{"compound": "Cr2S3", "space_group": "Pbcn", "method": "GGA-PBE", "ΔEf [eV/atom]": -0.67, "expt.": "Cr2S3 (phase not stated): formation enthalpy -110 kcal/mol, or -0.954 eV/atom (298 K)"}
{"compound": "Cs2MnP2O7", "space_group": "Cm", "method": "r2SCAN+U", "ΔEf [eV/atom]": -2.50}
{"compound": "In2 Li2 Mg1 Pd3", "space_group": "R3m", "method": "r2SCAN+rVV10", "ΔEf [eV/atom]": -0.55}
{"compound": "B2 F2 O3 Pb1", "space_group": "Pba2", "method": "r2SCAN+rVV10", "ΔEf [eV/atom]": -2.61}
{"compound": "KAg(CN)2", "space_group": "P-31m", "method": "r2SCAN meta-GGA", "ΔEf [eV/atom]": -0.05, "expt.": "KAg(CN)2 (P-31c): formation enthalpy -16.3 kJ/mol, or -0.0282 eV/atom (298.15 K)"}
{"compound": "Ag1 Ba1 Te3 Y1", "space_group": "Cmcm", "method": "r2SCAN+rVV10", "ΔEf [eV/atom]": -1.49}
{"compound": "B11 Be1 C3", "space_group": "Cm", "method": "r2SCAN meta-GGA", "ΔEf [eV/atom]": -0.09}
{"compound": "Cs2HfP2", "space_group": "Ibam", "method": "r2SCAN+rVV10", "ΔEf [eV/atom]": -0.87}
{"compound": "Ba1 F6 Li2 Pb1", "space_group": "I4mm", "method": "GGA-PBEsol", "ΔEf [eV/atom]": -3.04}
{"compound": "Ga1 O2 Tl1", "space_group": "Ima2", "method": "r2SCAN meta-GGA", "ΔEf [eV/atom]": -1.57}
{"compound": "P2 S1 Sn1", "space_group": "Pmn2₁", "method": "r2SCAN+rVV10", "ΔEf [eV/atom]": -0.20}
{"compound": "LiIrGe", "space_group": "Fdd2", "method": "r2SCAN meta-GGA", "ΔEf [eV/atom]": -0.39}
{"compound": "Ba4 Fe1 O5", "space_group": "Cmcm", "method": "r2SCAN+U", "ΔEf [eV/atom]": -2.58}
{"compound": "NbVF6", "space_group": "P-1", "method": "r2SCAN+U+rVV10", "ΔEf [eV/atom]": -3.16}
{"compound": "C4 N4 Si7", "space_group": "P3m1", "method": "r2SCAN meta-GGA", "ΔEf [eV/atom]": -0.66}
{"compound": "F6 Ge1 Li2", "space_group": "P4₂/mnm", "method": "r2SCAN+rVV10", "ΔEf [eV/atom]": -3.01}